Formula & Space group & System & Method & Remark & γ$_{surf}$ [J m-2] \\
\hline
Ag$_{2}$HgGeTe$_{3}$S & P1 & (010) surface & DFT-r2SCAN & - & 0.23 \\
GaSn2Bi & R3m & (01-12) surface & DFT-r2SCAN & - & 0.53 \\
YGe$_{3}$ & Cmcm & (131) surface & DFT-PBEsol & - & 1.01 \\
Ti$_{3}$Zn$_{2}$Ga & Cmmm & (151) surface & DFT-PBEsol & - & 2.08 \\
SiTeS & P$\bar{1}$ & (10$\bar{1}$) surface & DFT-r2SCAN & - & 0.04 \\
NaAuIn$_{2}$ & Cmcm & (170) surface & r²SCAN+rVV10 & - & 0.73 \\
Mn$_{3}$Co$_{3}$Ga$_{2}$ & R3m & (12$\bar{3}$8) surface & DFT-r2SCAN & - & 2.25 \\
cryolite-type Na$_{3}$GaF$_{6}$ & - & (010) surface & DFT-r2SCAN & - & 0.56 \\
TlBa$_{2}$FeO$_{5}$ & C2/c & (51$\bar{1}$) surface & r²SCAN+U & - & 0.82 \\
Al$_{2}$Te$_{4}$O$_{11}$ & P2$_{1}$/c & (101) surface, terminated at a different atomic plane & DFT-r2SCAN & - & 0.61 \\
Gd$_{2}$Mo$_{4}$O$_{15}$ & P$\bar{1}$ & (10$\bar{1}$) surface & DFT-r2SCAN & - & 0.53 \\
Au$_{2}$HfIn & Fm$\bar{3}$m & (331) surface & DFT-PBEsol & perhaps lowered by a distortion & 1.17 \\
RhPt$_{3}$Bi$_{8}$ & P2/m & (110) surface & r²SCAN+rVV10 & - & 0.84 \\
ordered PbZr$_{0.6}$Ti$_{0.4}$O$_{3}$ & Cm & (20$\bar{1}$) surface & DFT-r2SCAN & perhaps lowered by a distortion & 1.38 \\
Pb$_{3}$SnO$_{8}$ & Immm & (011) surface & DFT-r2SCAN & - & 1.04 \\
PaN & Fm$\bar{3}$m & (211) surface & r²SCAN+rVV10 & - & 2.56 \\
Nb$_{2}$SbO$_{6}$F & Imma & (031) surface & DFT-r2SCAN & perhaps lowered by a distortion & 0.24 \\
Rb2HgSnTe4 & I-42m & (100) surface & DFT-r2SCAN & - & 0.19 \\
Ag$_{2}$CdSiTe$_{4}$ & I$\bar{4}$2m & (001) surface & DFT-r2SCAN & - & 0.22 \\
Sr$_{3}$Ga$_{3}$N$_{5}$ & C2/c & (101) surface & DFT-r2SCAN & - & 1.04 \\
Ba$_{3}$Si$_{4}$P$_{6}$ & P2$_{1}$/m & (10$\bar{1}$) surface & r²SCAN+rVV10 & - & 0.73 \\
TiTa$_{3}$C$_{4}$ & I4/mmm & (100) surface & DFT-r2SCAN & - & 1.78 \\
Ba$_{2}$ZnSb$_{2}$ & Ibam & (130) surface & r²SCAN+rVV10 & - & 0.56 \\
Sr$_{2}$Mg$_{2}$Cd$_{15}$ & R$\bar{3}$m & (0001) surface & DFT-r2SCAN & - & 0.63 \\
schafarzikite-type NiSb$_{2}$O$_{4}$ & - & (210) surface & DFT-r2SCAN & - & 0.50 \\
Y$_{3}$IrO$_{6}$ & R$\bar{3}$ & (0001) surface & DFT-r2SCAN & may be polar & 1.33 \\
InSb-IV & Cmcm & (010) surface & r²SCAN+rVV10 & - & 0.44 \\
LaCo$_{3}$Ga$_{2}$ & P6/mmm & (0001) surface & DFT-r2SCAN & - & 1.56 \\
Nb$_{4}$MoMn & P4/mmm & (113) surface, NSP calculation & DFT-r2SCAN & - & 2.77 \\
MgHg$_{2}$Te$_{3}$ & Imm2 & (010) surface & r²SCAN+rVV10 & - & 0.25 \\
TlIn2GaTe4 & I222 & (031) surface & DFT-r2SCAN & - & 0.21 \\
RuPSe & P2$_{1}$/c & (100) surface & DFT-r2SCAN & - & 0.72 \\